Within PBEsol, a neutral Li-on-Ca antisite (8-fold site) in Li4Ca3Si2N6 [C2/m] (30-atom cell) (remark: doubtful) is found to have a net spin magnetization integrated over the cell of 0.343 μB and a max. atomic spin moment ms of 0.026 μB. Within PBEsol+DMFT, NiGaSnSiO6 [R3] is found to have a largest lasting magnetic moment of any d shell in the paramagnetic regime of 1.911 μB and a max. instantaneous d moment of 1.938 μB. a RbLi2F3(100) slab [Immm] (5.8 Å thick film) was studied in mBEEF, where its E_vac − E_VBM equals 7.30 eV. Se substituting for Br in HfCl2Br2 [P2/c] (1 in 12) was studied in rVV10, where its substitution energy E_sub equals 2.51 eV. Within r2SCAN+D3(BJ), YZr5Ti6Ir6 [Cm] (intermediate pair configuration) is found to have a near-Fermi-level density of states (DOS, window half-width ≈ 0.4 eV) of 0.734 states/eV per atom. Within evGW@r2SCAN, Ag2HgGeTe2S2 [C2] is found to have a calculated bandgap of 1.01 eV. Within PBEsol+D3(BJ), a Mg4Au3Ga(110) slab [P4/mmm] (11.6 Å thick film) is found to have a vacuum work function of 4.09 eV. CoAl3 [P42/mnm] was studied in PET-OMat-S (machine-learned potential) (remark: without LO-TO splitting), where its highest phonon wavenumber at q = 0 (without LO–TO splitting) equals 421 cm^-1. a ThCd2(11-20) slab [P6/mmm] (5.0 Å thick film) was studied in r2SCAN, where its mean nearest-neighbor separation equals 3.209 Å, its film thickness t from the outermost nuclear positions equals 3.083 Å and its minimum interatomic distance equals 3.166 Å. Within optPBE-vdW, a neutral He interstitial (He_{i}) in Zn3Ga3Al [R-3] (28-atom supercell, referenced to the pure elements) (remark: doubtful: it includes the strain energy of another functional's geometry) is found to have a formation energy of 2.25 eV. A neutral Pt-on-Fe antisite defect (Pt_{Fe}) (next to 6 Co and 6 Fe) in Fe2Co2Pt [R3m] (35-atom supercell, referenced to the pure elements) was studied in r2SCAN, where its formation energy equals -0.36 eV. Within HSE06, a ZrCoSi(010) slab [Pnma] (7.6 Å thick film) is found to have a near-Fermi-level density of states (DOS, window half-width ≈ 0.2 eV) of 0.509 states/eV per atom. Fe substituting for Pt (next to 3 Pt and 3 Te) in mitrofanovite Pt3Te4 [R-3m] (1 in 12) was studied in MACE-MPA-0 (machine-learned potential), where its substitution energy E_sub equals 1.42 eV. Within WC, Si substituting for In (site 1 of 2) in InSb-IV [Cmcm] (1 in 12) is found to have a near-Fermi-level density of states (DOS, window half-width ≈ 0.4 eV) of 0.420 states/eV per atom. Within r2SCAN, BaGeP2 [I-42d] is found to have a calculated bandgap of 0.81 eV. Cr at the Cu position (Cr_{Cu}) in H2CuSe2O6 [P21/c] (substituted fraction x = 1/4) was studied in r2SCAN+rVV10 (remark: not the ground state), where its net spin magnetization integrated over the cell equals 5 μB and its max. atomic spin moment ms equals 2.538 μB.